Computed values

At the r²SCAN level, Sr2PtH5 in Cmmm, #65 shows a calculated E_gap of 0.93 eV.